r²SCAN predicts that La$_2$RuAu$_3$Al$_4$ [P-4m2] has a states at the Fermi level of 0.47 per eV per atom.
r²SCAN gives Ti4Sb3 [I-43d] a states at the Fermi level of 0.88 per eV per atom.
r²SCAN predicts that Sc4CoNi2 [R-3m] has a states at the Fermi level of 0.50 per eV per atom.
r2SCAN+U predicts that ε-titanium monoxide has a states at the Fermi level of 0.10 per eV per atom.
r²SCAN predicts that Ti2MnGe2 [P4/mbm] has a states at the Fermi level of 0.50 per eV per atom.
r²SCAN predicts that La8AgZn2 [C2/m] has a states at the Fermi level of 0.87 per eV per atom.
r²SCAN gives Zr$_6$CoPd [I4/mmm] a states at the Fermi level of 0.83 per eV per atom.
r²SCAN gives FeCo$_6$ [R-3m] a states at the Fermi level of 0.90 per eV per atom.